First-principles data

[SevenNet-0 (machine-learned potential)] PtNiSi2 (space group No. 31), (100)-oriented surface, t_film = 7.0 Å: γ_surf = 1.04 J m⁻²
[WC] AuCu I, (110)-oriented surface, t_film = 12.1 Å (remark: doubtful: it includes the strain energy of another functional's geometry): γ_surf = 1.39 J m⁻²
[DFT-r2SCAN] W3Ge2Si4 (space group No. 12), (010)-oriented surface, t_film = 4.6 Å (remark: doubtful: it includes the strain energy of another functional's geometry): γ_surf = 1.97 J m⁻²
[SevenNet-0 (machine-learned potential)] GeSiO4 (space group No. 12), (100)-oriented surface, t_film = 8.7 Å: γ_surf = 1.60 J m⁻²
[DFT-PBEsol] Mg2Hg (space group No. 62), (100)-oriented surface, t_film = 12.2 Å: γ_surf = 0.75 J m⁻²
[DFT-PBEsol] NiO (space group Fm-3m), (110) surface, 5.8 Å film (remark: not the ground state): γ_surf = 1.02 J m⁻²
[DFT-PBEsol] InGaP2 (space group No. 156), (11-20)-oriented surface, t_film = 6.1 Å (remark: doubtful: it includes the strain energy of another functional's geometry): γ_surf = 0.69 J m⁻²
[vdW-DF-C09] Sn2Si3C2Ge3 (space group R3m), (11-20) surface, 3.7 Å film (remark: doubtful: it includes the strain energy of another functional's geometry): γ_surf = 0.70 J m⁻²
[DFT-PBE] BiCuSeO (space group No. 129), (100)-oriented surface, t_film = 4.0 Å: γ_surf = 0.32 J m⁻²
[revPBE] MgZnO2 (space group No. 156), (11-20)-oriented surface, t_film = 4.9 Å (remark: doubtful: it includes the strain energy of another functional's geometry): γ_surf = 1.02 J m⁻²
[PET-OMat-S (machine-learned potential)] AuAlC2N4 (space group C2/m), (010) surface, 7.9 Å film: γ_surf = 0.13 J m⁻²
[DFT (LDA)] BaSnS2 (space group No. 14), (010)-oriented surface, t_film = 17.8 Å: γ_surf = 0.29 J m⁻²